Computed values

RhPtZnSn [Pmmm] by r2SCAN+D3(BJ)-ATM -> mean atomic volume 15.4 Å3/atom
Si<sub>3</sub>C [Imm2], ε<sub>biax</sub> = -4.5% in the (001) plane by DFT-LDA -> mean atomic volume 13.6 Å3/atom
B<sub>2</sub>AsN [P-4m2] by GFN1-xTB (tight binding) -> mean atomic volume 9.6 Å3/atom
Rb<sub>3</sub>SbTe<sub>3</sub> [R3m] by MACE-MPA-0 (machine-learned potential) -> mean atomic volume 45.3 Å3/atom